DFT results

At the HSE12 level, CaBi2SnO6 [R3] (+1% uniaxial strain along [11-20]) (remark: doubtful) shows a theoretical minimum direct energy gap of 4.839 eV, a strain-induced change in total energy of -9.288 meV atom⁻¹ and a σ (uniaxial, tension positive) of -1.607 GPa.